Calculations on Pca2₁ Hf0.5Zr0.5O2 with 9.38% Ce on the cation sites (fully relaxed, one Zr15Hf14Ce3O64 SQS, uniform shift-across (SA) switching path through Pbcm, O passing through the cation planes) with DFT (PBEsol) (remark: the same calculation in r2SCAN+rVV10 missed its lab check; real films switch at far lower fields) yield an intrinsic switching field from the maximum slope of the energy path, forward of 15.4 MV/cm and an Ec (intrinsic, max. path slope, backward) of 15.4 MV/cm.
With r²SCAN+rVV10, we obtain for wurtzite AlN with Y on 16.7% of the cation sites ((0001) film at -1% biaxial strain, one quasi-random Al40Y8N48 cell, uniform polarization reversal through the layered hexagonal structure) (remark: this method missed its lab check; real films switch at far lower fields) an intrinsic switching field from the maximum slope of the energy path, forward of 38.6 MV/cm and an Ec (intrinsic, max. path slope, backward) of 37.9 MV/cm.
With r²SCAN+rVV10, we obtain for wurtzite AlN with 16.7% La on the cation sublattice, the La atoms filling neighboring basal planes in turn (homogeneous ferroelectric switching via the layered hexagonal (h-BN-like) state, Al40La8N48 supercell, zero external stress) (remark: this method missed its lab check; real films switch at far lower fields) an intrinsic switching field from the maximum slope of the energy path, forward of 35.6 MV/cm and an Ec (intrinsic, max. path slope, backward) of 35.4 MV/cm.
Calculations on Gd-substituted polar orthorhombic ZrO2 with Gd on 6.25% of cation sites and 1.56% of the O sites vacant to compensate it (Zr30Gd2O63 SQS (one configuration), (111) film strained biaxially by -1%, collective polarization reversal, o-t-o path) with DFT (PBEsol) (remark: the same calculation in r2SCAN+rVV10 missed its lab check; real films switch at far lower fields) yield an intrinsic switching field from the maximum slope of the energy path, forward of 7.5 MV/cm and an Ec (intrinsic, max. path slope, backward) of 5.0 MV/cm.
Calculations on Pca2₁ Hf0.5Zr0.5O2 with 6.25% Ce on the cation sites (uniform switching with polar-spacer interchange, (111) film, ε_biax = -2%, one quasirandom Hf15Zr15Ce2O64 cell) with r²SCAN+rVV10 (remark: this method missed its lab check; real films switch at far lower fields) yield an intrinsic switching field from the maximum slope of the energy path, forward of 9.4 MV/cm and an Ec (intrinsic, max. path slope, backward) of 8.7 MV/cm.
With DFT-LDA, we obtain for polar orthorhombic (Pca21) Hf0.5Zr0.5O2 ((111) film at 0% biaxial strain, one quasi-random Hf16Zr16O64 cell, uniform polarization reversal with oxygen crossing the cation planes, through Pbcm) (remark: the same calculation in r2SCAN+rVV10 missed its lab check; real films switch at far lower fields) an intrinsic switching field from the maximum slope of the energy path, forward of 16.7 MV/cm and an Ec (intrinsic, max. path slope, backward) of 16.8 MV/cm.
Calculations on calcium- and tantalum-codoped wurtzite GaN, with 16.7% and 8.33% of cation sites occupied, respectively (σ = 0, Ga36Ca8Ta4N48 SQS (one configuration), homogeneous P reversal, wurtzite → h-BN-like → inverted wurtzite) with DFT (r2SCAN) (remark: the same calculation in r2SCAN+rVV10 missed its lab check; real films switch at far lower fields) yield an intrinsic switching field from the maximum slope of the energy path, forward of 34.4 MV/cm and an Ec (intrinsic, max. path slope, backward) of 32.8 MV/cm.
With DFT (r2SCAN), we obtain for wurtzite Al0.67Sc0.33N containing 2.08 at.% indium relative to total cations (σ = 0, Al31Sc16InN48 SQS (one configuration), homogeneous P reversal, wurtzite → h-BN-like → inverted wurtzite) (remark: the same calculation in r2SCAN+rVV10 missed its lab check; real films switch at far lower fields) an intrinsic switching field from the maximum slope of the energy path, forward of 13.7 MV/cm and an Ec (intrinsic, max. path slope, backward) of 13.7 MV/cm.
With DFT-LDA, we obtain for Si-doped wurtzite AlN with Si on 18.8% of cation sites and charge-compensating vacancies on 6.25% of cation sites (σ = 0, Al36Si9N48 SQS (one configuration), homogeneous P reversal, wurtzite → h-BN-like → inverted wurtzite) (remark: the same calculation in r2SCAN+rVV10 missed its lab check; real films switch at far lower fields) an intrinsic switching field from the maximum slope of the energy path, forward of 26.7 MV/cm and an Ec (intrinsic, max. path slope, backward) of 27.2 MV/cm.
Calculations on vacancy-compensated HfO2:Al (space group Pca21, 6.25 at.% Al on a cation basis, 1.56% of O sites empty, dopants filling neighboring cation planes ⊥ c in turn) (Hf30Al2O63 simulation cell under stress-free conditions, homogeneous 180° switching through the Pbcm structure with oxygen crossing the metal-atom planes) with DFT-LDA (remark: the same calculation in r2SCAN+rVV10 missed its lab check; real films switch at far lower fields) yield an intrinsic switching field from the maximum slope of the energy path, forward of 15.3 MV/cm and an Ec (intrinsic, max. path slope, backward) of 15.3 MV/cm.
With r²SCAN+rVV10, we obtain for Pca2₁ HfO2 with 6.25% Ce on the cation sites (Hf30Ce2O64 SQS (one configuration), (111) film strained biaxially by +1%, collective polarization reversal, o-t-o path) (remark: this method missed its lab check; real films switch at far lower fields) an intrinsic switching field from the maximum slope of the energy path, forward of 15.9 MV/cm and an Ec (intrinsic, max. path slope, backward) of 16.0 MV/cm.
With DFT (r2SCAN), we obtain for wurtzite GaN containing 33.3 at.% scandium relative to total cations (biaxially strained (+1%) (0001) film, single Ga32Sc16N48 SQS, coherent polarization reversal through the layered hexagonal phase) (remark: the same calculation in r2SCAN+rVV10 missed its lab check; real films switch at far lower fields) an intrinsic switching field from the maximum slope of the energy path, forward of 22.4 MV/cm and an Ec (intrinsic, max. path slope, backward) of 22.5 MV/cm.
With r²SCAN+rVV10, we obtain for wurtzite Al0.75Sc0.25N containing 16.7 at.% gadolinium relative to total cations (σ = 0, Al28Sc12Gd8N48 SQS (one configuration), homogeneous P reversal, wurtzite → h-BN-like → inverted wurtzite) (remark: this method missed its lab check; real films switch at far lower fields) an intrinsic switching field from the maximum slope of the energy path, forward of 16.4 MV/cm and an Ec (intrinsic, max. path slope, backward) of 18.1 MV/cm.
With DFT (PBEsol), we obtain for Mg-substituted polar orthorhombic Hf0.5Zr0.5O2 with Mg on 3.12% of cation sites and 1.56% of the O sites vacant to compensate it (Zr16Hf15MgO63 SQS (one configuration), (001) film strained biaxially by -2%, collective polarization reversal, o-t-o path) (remark: the same calculation in r2SCAN+rVV10 missed its lab check; real films switch at far lower fields) an intrinsic switching field from the maximum slope of the energy path, forward of 11.0 MV/cm and an Ec (intrinsic, max. path slope, backward) of 10.1 MV/cm.
With DFT-LDA, we obtain for Fe-substituted polar orthorhombic ZrO2 with Fe on 12.5% of cation sites and 3.12% of the O sites vacant to compensate it (stress-free boundary conditions, one quasirandom Zr28Fe4O62 simulation cell, whole-cell polarization switching that swaps polar and spacer layers) (remark: the same calculation in r2SCAN+rVV10 missed its lab check; real films switch at far lower fields) an intrinsic switching field from the maximum slope of the energy path, forward of 6.7 MV/cm and an Ec (intrinsic, max. path slope, backward) of 4.5 MV/cm.
With DFT (PBEsol), we obtain for Pca2₁ HfO2 with 18.8% Ti on the cation sites (fully relaxed, one Hf26Ti6O64 SQS, uniform shift-across (SA) switching path through Pbcm, O passing through the cation planes) (remark: the same calculation in r2SCAN+rVV10 missed its lab check; real films switch at far lower fields) an intrinsic switching field from the maximum slope of the energy path, forward of 14.9 MV/cm and an Ec (intrinsic, max. path slope, backward) of 14.9 MV/cm.
With DFT (PBEsol), we obtain for Gd-substituted polar orthorhombic Hf0.5Zr0.5O2 with Gd on 6.25% of cation sites and 1.56% of the O sites vacant to compensate it ((001) film, -3% biaxial strain, Hf15Zr15Gd2O63 SQS cell, homogeneous polarization switching via Pbcm with O crossing the cation planes) (remark: the same calculation in r2SCAN+rVV10 missed its lab check; real films switch at far lower fields) an intrinsic switching field from the maximum slope of the energy path, forward of 18.0 MV/cm and an Ec (intrinsic, max. path slope, backward) of 15.9 MV/cm.
With DFT-LDA, we obtain for HfO2 (Pca2₁) ((001) film, -3% biaxial strain, homogeneous switching with exchange of the polar and spacer layers) (remark: the same calculation in r2SCAN+rVV10 missed its lab check; real films switch at far lower fields) an intrinsic switching field from the maximum slope of the energy path, forward of 20.6 MV/cm and an Ec (intrinsic, max. path slope, backward) of 20.6 MV/cm.
Calculations on columnar-ordered B-substituted wurtzite AlN (B on 8.33% of cation sites, filled columns parallel to the c axis) (homogeneous ferroelectric switching via the layered hexagonal (h-BN-like) state, Al44B4N48 supercell, zero external stress) with DFT (PBEsol) (remark: the same calculation in r2SCAN+rVV10 missed its lab check; real films switch at far lower fields) yield an intrinsic switching field from the maximum slope of the energy path, forward of 33.1 MV/cm and an Ec (intrinsic, max. path slope, backward) of 33.1 MV/cm.
Calculations on wurtzite AlN containing 8.33 at.% gadolinium relative to total cations (biaxially strained (-1%) (0001) film, single Al44Gd4N48 SQS, coherent polarization reversal through the layered hexagonal phase) with r²SCAN+rVV10 (remark: this method missed its lab check; real films switch at far lower fields) yield an intrinsic switching field from the maximum slope of the energy path, forward of 40.4 MV/cm and an Ec (intrinsic, max. path slope, backward) of 40.3 MV/cm.
With r²SCAN+rVV10, we obtain for Sb-substituted polar orthorhombic Hf0.5Zr0.5O2 with Sb on 6.25% of cation sites and 1.56% of the O sites vacant to compensate it (stress-free, one Hf15Zr15Sb2O63 SQS, homogeneous ferroelectric reversal along the tetragonal-mediated path) (remark: this method missed its lab check; the tetragonal structure is distorted; real films switch at far lower fields) an intrinsic switching field from the maximum slope of the energy path, forward of 19.7 MV/cm and an Ec (intrinsic, max. path slope, backward) of 7.1 MV/cm.
With DFT (r2SCAN), we obtain for Ca-substituted polar orthorhombic Hf0.5Zr0.5O2 with Ca on 3.12% of cation sites and 1.56% of the O sites vacant to compensate it (stress-free, one Zr16Hf15CaO63 SQS, homogeneous ferroelectric reversal along the tetragonal-mediated path) (remark: the same calculation in r2SCAN+rVV10 missed its lab check; real films switch at far lower fields) an intrinsic switching field from the maximum slope of the energy path, forward of 10.0 MV/cm and an Ec (intrinsic, max. path slope, backward) of 8.9 MV/cm.
With DFT-LDA, we obtain for wurtzite GaN containing 50 at.% scandium relative to total cations (biaxially strained (-3%) (0001) film, single Ga24Sc24N48 SQS, coherent polarization reversal through the layered hexagonal phase) (remark: the same calculation in r2SCAN+rVV10 missed its lab check; real films switch at far lower fields) an intrinsic switching field from the maximum slope of the energy path, forward of 29.1 MV/cm and an Ec (intrinsic, max. path slope, backward) of 28.5 MV/cm.
Calculations on wurtzite Zn0.67Mg0.33O containing 16.7 at.% beryllium relative to total cations (σ = 0, Zn24Mg16Be8O48 SQS (one configuration), homogeneous P reversal, wurtzite → h-BN-like → inverted wurtzite) with DFT (PBEsol) (remark: the same calculation in r2SCAN+rVV10 missed its lab check; real films switch at far lower fields) yield an intrinsic switching field from the maximum slope of the energy path, forward of 16.5 MV/cm and an Ec (intrinsic, max. path slope, backward) of 16.5 MV/cm.
With r²SCAN+rVV10, we obtain for Mg-substituted polar orthorhombic ZrO2 with Mg on 3.12% of cation sites and 1.56% of the O sites vacant to compensate it (uniform switching with polar-spacer interchange, (001) film, ε_biax = -2%, one quasirandom Zr31MgO63 cell) (remark: this method missed its lab check; real films switch at far lower fields) an intrinsic switching field from the maximum slope of the energy path, forward of 8.9 MV/cm and an Ec (intrinsic, max. path slope, backward) of 7.2 MV/cm.
Calculations on wurtzite GaN containing 50 at.% indium relative to total cations (σ = 0, Ga24In24N48 SQS (one configuration), homogeneous P reversal, wurtzite → h-BN-like → inverted wurtzite) with DFT (PBEsol) (remark: the same calculation in r2SCAN+rVV10 missed its lab check; real films switch at far lower fields) yield an intrinsic switching field from the maximum slope of the energy path, forward of 33.2 MV/cm and an Ec (intrinsic, max. path slope, backward) of 33.0 MV/cm.
Calculations on Pca2₁ ZrO2 with 6.25% Al on cation sites and 3.12% F on anion sites (stress-free boundary conditions, one quasirandom Zr30Al2O62F2 simulation cell, whole-cell polarization switching that swaps polar and spacer layers) with r²SCAN+rVV10 (remark: this method missed its lab check; real films switch at far lower fields) yield an intrinsic switching field from the maximum slope of the energy path, forward of 7.2 MV/cm and an Ec (intrinsic, max. path slope, backward) of 4.0 MV/cm.
Calculations on calcium- and zirconium-codoped wurtzite GaN, with 25% and 25% of cation sites occupied, respectively (σ = 0, Ga24Ca12Zr12N48 SQS (one configuration), homogeneous P reversal, wurtzite → h-BN-like → inverted wurtzite) with DFT (PBEsol) (remark: the same calculation in r2SCAN+rVV10 missed its lab check; real films switch at far lower fields) yield an intrinsic switching field from the maximum slope of the energy path, forward of 9.8 MV/cm and an Ec (intrinsic, max. path slope, backward) of 11.4 MV/cm.
With DFT (r2SCAN), we obtain for Pca2₁ HfO2 with 3.12% Sc on cation sites and 1.56% F on anion sites (fully relaxed, one Hf31ScO63F SQS, uniform shift-across (SA) switching path through Pbcm, O passing through the cation planes) (remark: the same calculation in r2SCAN+rVV10 missed its lab check; real films switch at far lower fields) an intrinsic switching field from the maximum slope of the energy path, forward of 18.0 MV/cm and an Ec (intrinsic, max. path slope, backward) of 18.0 MV/cm.
Calculations on Pca2₁ Hf0.5Zr0.5O2 with 6.25% Si on the cation sites (uniform switching with polar-spacer interchange, (001) film, ε_biax = -3%, one quasirandom Hf15Zr15Si2O64 cell) with r²SCAN+rVV10 (remark: this method missed its lab check; real films switch at far lower fields) yield an intrinsic switching field from the maximum slope of the energy path, forward of 19.1 MV/cm and an Ec (intrinsic, max. path slope, backward) of 16.2 MV/cm.
With r²SCAN+rVV10, we obtain for polar ZrO2 (Pca2_1, No. 29) with 12.5% Y occupancy of the cation positions, the dopants grouped on adjoining sites and 3.12% of the O positions left empty to compensate (Zr28Y4O62 simulation cell under stress-free conditions, homogeneous 180° switching through the Pbcm structure with oxygen crossing the metal-atom planes) (remark: this method missed its lab check; the polar phase is strongly distorted; real films switch at far lower fields) an intrinsic switching field from the maximum slope of the energy path, forward of 17.7 MV/cm and an Ec (intrinsic, max. path slope, backward) of 29.0 MV/cm.
With DFT (r2SCAN), we obtain for polar orthorhombic (Pca21) Hf0.5Zr0.5O2 with Pb on 3.12% of the cation sites and compensating vacancies on 1.56% of the O sites (stress-free, one quasi-random Zr16Hf15PbO63 cell, uniform polarization reversal through the tetragonal structure) (remark: the same calculation in r2SCAN+rVV10 missed its lab check; real films switch at far lower fields) an intrinsic switching field from the maximum slope of the energy path, forward of 11.8 MV/cm and an Ec (intrinsic, max. path slope, backward) of 7.6 MV/cm.